GGA-PBEsol predicts that Cd5S2Se3 (space group R3m) (+1% biaxial strain in the (0001) plane, other dimensions held) (remark: without LO-TO splitting) has a highest Γ-point phonon frequency of 280 1/cm. r²SCAN predicts that Fe3PtB2 (space group No. 42) (remark: without LO-TO splitting) has a highest Γ-point phonon frequency of 507 1/cm.